OH-terminated disordered RuO2 layer on Ru(0001) at 3.8 OH/nm², modelling native ruthenium oxide, reaction MoOCl4 → MoCl4* + O*, 1.57 nm² supercell; RPBE//r2SCAN+rVV10 (remark: not checked against measurements; its electronic state is in doubt; one patch of a glass that a learned potential made; the product is barely a minimum; the reference surface relaxed to a lower form; the surface rearranged as it relaxed); reaction energy (from the separated reactants to the adsorbed products) 0.49 eV
amorphous Si3N4, reaction Si-N + HCl → Si-Cl + H-N of one molecule with one Si-N bond, mean over 3 typical bonds; r2SCAN on r2SCAN+rVV10 geometries (remark: the same calculation in r2SCAN+rVV10 missed its lab check on reaction energies; a learned potential made the glass; many such bonds gave no path; at some sites the attacked bond doesn't fully break); reaction energy (from the free gas and the empty glass, negative if favourable) 2.50 eV
m-ZrO2(-111) hydroxylated with 4.5 bridging OH nm⁻², reaction O-H* + HfCp(NMe2)3 → O-Hf(C5H5)(NMe2)2* + HNMe2 (HfCp(NMe2)3 = (cyclopentadienyl)tris(dimethylamido)hafnium), 1.33 nm² supercell; r2SCAN+rVV10 (remark: not checked against measurements); reaction energy (from the separated reactants to the adsorbed products) -4.14 eV; reaction energy (from the separated reactants to the separated products) -2.75 eV; desorption energy of the gaseous product 1.38 eV
SiH2* → SiH* + H* step on ruthenium/silicon-terminated CsCl-type RuSi(110); RPBE//rev-vdW-DF2 (remark: not checked against measurements); reaction energy (each species adsorbed separately) 0.21 eV
bare molybdenum(110), reaction MoCl5 → MoCl4* + Cl* at a full inhibitor layer of acetic acid (bound by AcOH → C2H3O* + O* + ½ H2; 3.9 per nm²), less one molecule per cell,, 1.54 nm² supercell; optB88-vdW//r2SCAN+rVV10 (remark: not checked against measurements; its electronic state is in doubt; the inhibitors move aside, over an unknown barrier); reaction energy (from the separated reactants to the adsorbed products) -4.13 eV
bare Si(100) slab with buckled Si–Si dimers in p(2×2) periodicity, reaction Si3H8 → SiH2(SiH3)* + SiH3*, 1.18 nm² supercell; HSE06-D3(BJ)//r2SCAN+rVV10 (remark: not checked against measurements); reaction energy (from the separated reactants to the adsorbed products) -3.06 eV
non-crystalline SiCN hydrogenated to 39 at.% H (cell formula Si36N22C28H54), reaction Si-N + H2S → Si-SH + H-N of one molecule with one Si-N bond, one typical 1.75 Å Si–N bond, bonded neighbours: 1 N and 3 C for the target Si, 3 Si for the outgoing N, whose back-bonds lie at 119° and 143° to the bond; r2SCAN on r2SCAN+rVV10 geometries (remark: the same calculation in r2SCAN+rVV10 missed its lab check on reaction energies; the glass is a bond-switching model); reaction energy (from the free gas and the empty glass, negative if favourable) 0.56 eV
amorphous SiO2 with 4.1 OH per nm², carrying the product of O-H* + Ru(tmm)(CO)3 → O-Ru(CO)3(tmm·H)*, reaction Ru(CO)3(tmm·H)* + H2 → Ru(CO)2(tmm·H)(H2)* + CO, 1.45 nm² cell; rev-vdW-DF2//r2SCAN+rVV10 (remark: not checked against measurements; one patch of a glass that a learned potential made; the slab has a lower form); reaction energy (from the separated reactants to the adsorbed products) 0.95 eV; reaction energy (from the separated reactants to the separated products) 1.09 eV; desorption energy of the gaseous product 0.14 eV
the reaction Ta(CH3CH(CH2)CH3)Cl4* + H* → TaCl4* + CH3CH(CH3)CH3* on Al-terminated Al3Ta(110); rev-vdW-DF2 (remark: this method puts whole depositions too far uphill; the program warned about an electronic state); reaction energy (each species adsorbed separately) -1.60 eV
a-Na2Si2O5, reaction Na-O + H2O → Na-OH + H-O of one molecule with one Na-O bond, one site picked for a low TS, d(Na–O) = 2.48 Å, CN(attacked Na) = 4 O, CN(leaving O) = 1 Si + 3 Na, angles to the bond at O = 96°, 120°, 121°; PBE0-D3(BJ) on r2SCAN+rVV10 geometries (remark: the same calculation in r2SCAN+rVV10 missed its lab check on reaction energies; a learned potential made the glass; other bonds change too; the search is unsure in glasses with a metal; includes a lasting rearrangement of the glass); reaction energy (from the free gas and the empty glass, negative if favourable) -0.74 eV
CH3C(N)NC(CH2)CH2O(ads) → CH3C(N)NC(CH2)CHO(ads) + H(ads) on the Cu(111) surface; optB88-vdW//rev-vdW-DF2 (remark: not checked against measurements); reaction energy (each species adsorbed separately) 0.48 eV
CHCHCH(ads) → C2H2(ads) + CH(ads) on mixed-terminated (Al/Ir) IrAl(110); rev-vdW-DF2 (remark: not checked against measurements); reaction energy (each species adsorbed separately) 0.21 eV
the reaction C2H5* → C2H4* + H* on Ru(0001); r2SCAN+rVV10//rev-vdW-DF2 (remark: not checked against measurements); reaction energy (each species adsorbed separately) -0.55 eV
CH2CHCHC(ads) → CHCHCHC(ads) + H(ads) on the Ir(111) surface; optB88-vdW//rev-vdW-DF2 (remark: not checked against measurements); reaction energy (each species adsorbed separately) 0.05 eV
the reaction CH3NCH2* → CH2NCH2* + H* on Ni-terminated δ-Ni2Si(100) (axes b < a < c); RPBE//rev-vdW-DF2 (remark: not checked against measurements); reaction energy (each species adsorbed separately) 0.61 eV
decomposition of adsorbed CH3NH to adsorbed CH3N and adsorbed H on the nitrogen-terminated (10-11) face of ε-TaN; rev-vdW-DF2 (remark: not checked against measurements); reaction energy (each species adsorbed separately) -0.74 eV